First-principles data

With r2SCAN+U, we obtain for CsCoMn2O6 [C2/m] a shear modulus of elasticity of 33 GPa and an elastic modulus of 86 GPa. With DFT-r2SCAN, we obtain for Cs3Au7 [Cmmm] a second-highest principal plasma energy divided by the highest of 0.58, a planar-surface αs of 59 %, a plasmonic FOM (−Re ε/Im ε) at 1550 nm of 0.36, a R at 1550 nm of 60 % and an absolute reflectance anisotropy between polarizations at 1550 nm of 52 points. Calculations on a (0001)-oriented Hf2CI2 surface [P-3m1] with r2SCAN+D4 yield a surface energy γ of 0.12 J/m^2. With DFT-r2SCAN, we obtain for Sr4Bi2O [I4/mmm] a bulk elastic modulus of 42 GPa. Calculations on tungstenite (WS2) [P63/mmc] with optB86b-vdW yield a ΔEf of -0.89 eV per atom. Experiment gives it a formation enthalpy of -259.4 kJ/mol (hexagonal, 298 K). With r2SCAN, from the Fermi surface, we obtain for Ti3Mo5Rh2 [P4/mmm] an average Drude plasma frequency of 3.83 eV. Calculations on Sc3SiS2 [Immm] with DFT-r2SCAN yield a total magnetic moment per atom of 0.00 μB/atom. With r2SCAN+U, we obtain for Fe3O2F4 [P42/mnm] a ΔEf of -2.23 eV per atom.